DFT results

HSE06 hybrid DFT gives a slab model of the (001) surface of GaBr₂ (gallium dibromide) (thickness ≈ 10 Å, I substituted for the outermost Br) a CBM depth below vacuum of 3.32 eV. HSE06 hybrid DFT gives the (010) Zn₂Hg₂CdSe₅ surface (space group Imm2) (d_slab = 8.3 Å) an avg. NN distance r_NN of 2.511 Å, a film thickness (nucleus to nucleus) of 7.028 Å and a min. internuclear distance of 2.410 Å. PBEsol+DMFT gives V_Rh (q = 0) in Pt₃RhZr₂Si₄ (space group P-4m2) (40-atom supercell) a largest lasting magnetic moment of any d shell in the paramagnetic regime of 0.048 Bohr magnetons and a maximum instantaneous local moment of a d shell of 1.193 Bohr magnetons. r2SCAN+rVV10 gives Ru_Ag in AgNCO (space group P2₁/m) (1 out of 8) a cell parameter a of 3.256 Å, a b of 6.012 Å, a cell length c of 5.694 Å, a ⟨d_NN⟩ (dopant site, 2-fold coordination) of 2.073 Å and a volumetric strain based on volume per atom of -1.028 %. DFT (PBEsol) predicts that Laᵢ (q = 0) in Bi₈Zn₃La₄ (space group Fmm2) (30-atom cell, μ_i = μ_i(pure element)) (remark: doubtful) has an energy of formation of 1.20 eV. vdW-DF-C09 predicts that the (001) surface of Ti3MoRh (space group Cmcm) (4.4 Å film) has a vacuum work function of 3.96 eV. DFT (PBEsol) gives Pᵢ (q = 0) in Ta₂BP (space group P6₃/mmc) (32-atom supercell) a mean density of states in a window of roughly ±0.4 eV centred on E_F of 0.292 states/eV per atom. HSE06 hybrid DFT predicts that the (001) MnP-type nickel monosilicide surface (space group Pnma) (d_slab = 13.8 Å) has a mean density of states in a window of roughly ±0.2 eV centred on E_F of 0.256 states/eV per atom. r2SCAN+D3(BJ) predicts that TeSe₂ (space group C2) has a cell parameter a of 7.645 Å, a b of 4.275 Å and a cell length c of 5.328 Å. DFT (PBEsol) predicts that Pb₂CN₂Br₂ (space group C2/m) has an electron effective mass m* of 0.51 mₑ. DFT-LDA predicts that Ru_Rh in RhZnScO₄ (space group Imma) (1 out of 4) (remark: doubtful) has a calculated largest spacing between adjacent energy levels near the Fermi level of 0.291 eV. HSE06 hybrid DFT predicts that a (110) film of Sc2CoGa (about 9 Å thick, with Al for the outermost Ga) has a calculated E_g of 0.00 eV. r2SCAN meta-GGA gives Cu_Pt in AuPdPt₂Mg₄ (space group R-3m) (1 out of 8) a cell parameter a of 4.490 Å, a cell length c of 22.00 Å, a ⟨d_NN⟩ (dopant site, 8-fold coordination) of 2.767 Å and a volumetric strain based on volume per atom of -0.051 %. HSE06 hybrid DFT gives the (001) TiZrN₂ surface (space group I4₁/amd) (d_slab = 8.8 Å) a calculated E_g of 0.00 eV. r2SCAN meta-GGA gives W_V in Cr3Si-type V₃As (1 out of 24) a cell parameter a of 4.714 Å, a ⟨d_NN⟩ (dopant site, 14-fold coordination) of 2.756 Å and a volumetric strain based on volume per atom of 0.688 %. r2SCAN meta-GGA predicts that Al₂GaIn₂As₅ (space group C2) has a cell parameter a of 13.02 Å, a b of 5.845 Å, a cell length c of 9.209 Å, a calculated density of 4.857 g cm⁻³, an avg. NN distance r_NN of 2.493 Å and a cell angle beta (conventional cell) of 134.7 degrees.